Computed values

* LiCaGaN2 (lithium calcium gallium nitride) in P21/c, (010) face, 6.9-Å-thick slab: GGA-PBEsol electron affinity χ 2.29 eV
* ScAlN2, (001) film, about 8 Å thick ({100} on the underlying cubic axes), with Ga for the outermost Sc: HLE17 electron affinity χ 4.93 eV
* SrCu2SiS4 in I-42m, (100) face, 15.3-Å-thick slab: r²SCAN electron affinity χ 3.18 eV
* In3GaTe3Se, sheet: r²SCAN (remark: doubtful) electron affinity χ 4.38 eV
* RbAuCdS2 (rubidium gold cadmium sulfide) in Pcca, (001) face, 10.4-Å-thick slab: HSE electron affinity χ 2.60 eV
* Cd2ZnSeTe2 in Cmc21, (010) face, 3.8-Å-thick slab: GGA-PBEsol electron affinity χ 3.56 eV
* AuO (gold oxide) in I41/a, (110) face, 9.6-Å-thick slab: r²SCAN electron affinity χ 6.26 eV
* Zn5S2SeTe2 in I-4m2, (100) face, 6.1-Å-thick slab: r²SCAN electron affinity χ 3.59 eV
* rhodium(III) bromide, substitutional sulfur impurity at the bromine site in a sheet, site fraction 1/24: r2SCAN+D3(BJ)-ATM electron affinity χ 5.42 eV
* Sn3Pt2S10 (tin platinum sulfide) in C2/m, sheet, 1L: mBEEF electron affinity χ 4.77 eV
* GdCrO3 in Pnma, (100) surface, 11.0 Å film: HISS (remark: not the ground state) electron affinity χ 2.48 eV
* Cs2SiH6 in Fm-3m, (110) face, 8.9-Å-thick slab: N12 electron affinity χ 1.72 eV
* AgAs2 in P21/c, (001) surface, 15.4 Å film: mTASK electron affinity χ 4.45 eV
* NbMnCoGa in F-43m, (110) surface, 4.2 Å film: HSE (remark: doubtful) electron affinity χ 4.20 eV
* magnesium oxide in P63mc, (11-20) face, 4.9-Å-thick slab: TM electron affinity χ 2.69 eV [experiment: MgO (Fm-3m): electron affinity 1 eV]
* NdTlS2 (neodymium thallium sulfide) in R-3m, (11-20) face, 4.1-Å-thick slab: HSE (remark: doubtful: this k-mesh is coarse for a metal) electron affinity χ 2.60 eV
* K2NaNbO4 (potassium sodium niobium oxide) in I-4, (100) face, 14.3-Å-thick slab: GGA-PBEsol electron affinity χ 2.23 eV
* MgCdZn2Te4 (magnesium cadmium zinc telluride) in P3m1, (11-20) face, 4.4-Å-thick slab: HSE electron affinity χ 2.84 eV
* Pb2SeTe in Pmmn, (100) surface, 17.7 Å film: HSE12 electron affinity χ 3.76 eV
* Ba2MnB2O6 in C2/m, (100) face, 12.5-Å-thick slab: r²SCAN (remark: not the ground state) electron affinity χ 0.59 eV
* CsRbBr2F2 in I4mm, (100) face, 8.3-Å-thick slab: r2SCAN+D3(BJ) electron affinity χ 2.93 eV
* nickel dioxide, substitutional sulfur impurity at the oxygen site in a sheet, site fraction 1/24: HISS (remark: doubtful) electron affinity χ 6.30 eV
* mercury selenide in Pmmn, (001) face, 6.4-Å-thick slab: HSE electron affinity χ 4.21 eV
* PbSn2SSe2 in I4/mmm, (110) face, 8.9-Å-thick slab: r²SCAN electron affinity χ 3.58 eV
* Li2TlAsS4 in I-42m, (100) face, 13.2-Å-thick slab: GGA-PBEsol electron affinity χ 4.54 eV
* LuSeO3F in P21/m, (010) surface, 13.8 Å film: r2SCAN+rVV10 (remark: doubtful: the cells may differ in a second way, such as a distortion that only some of them made, so their differences needn't come from the stated change) electron affinity χ 2.61 eV
* Ga5AlP4As2 in Cm, (010) surface, 17.5 Å film: LDA electron affinity χ 4.47 eV
* Cs2NiH4 in I4/mmm, (100) surface, 15.2 Å film: MS0 electron affinity χ 1.56 eV
* ScVO3 (scandium vanadium oxide) in R-3, (11-20) face, 10.3-Å-thick slab: HSE electron affinity χ 3.21 eV
* Ga5P2As2Sb in C2, (100) face, 17.9-Å-thick slab: r²SCAN electron affinity χ 3.58 eV
* pseudo-scheelite CsO4I, (001) face, 7.2-Å-thick slab: r²SCAN electron affinity χ 4.19 eV
* aluminum oxychloride, neutral vacant chlorine site in a sheet, cell size N_atoms = 24: HSE (remark: doubtful) electron affinity χ 4.12 eV